Simulation summary

VWN2Se2 (space group P4/mmm), +3% biaxial strain in the (001) plane by r²SCAN+rVV10 => net spin moment 0.29 μB per atom
Mn3RuSn4 (space group R3), at 4 GPa by DFT (PBE) => net spin moment 0.94 μB per atom
VNb (space group Pm-3m, No. 221) by DFT-LDA (remark: doubtful) => net spin moment 0.00 μB per atom
Al<sub>7</sub>Cu<sub>4</sub>Ni<sub>2</sub>Co<sub>2</sub> (space group P3m1, No. 156), (0001) plane strained biaxially by -3.6%, remaining dimensions unchanged by DFT (PBE) => net spin moment 0.21 μB per atom
PtRuMn<sub>2</sub>As<sub>2</sub> (space group Pmn2<sub>1</sub>, No. 31) by DFT (r2SCAN) => net spin moment 1.16 μB per atom
CoCuCs<sub>3</sub>O<sub>4</sub> (space group Cmcm, No. 63) by PBE+U => net spin moment 0.33 μB per atom
WVO4 (space group I-4m2), started as F222 by LAK => net spin moment 0.47 μB per atom
WCr3O8 (space group Cmmm), +1.6% biaxial strain in the (001) plane by DFT (PBE) => net spin moment 0.66 μB per atom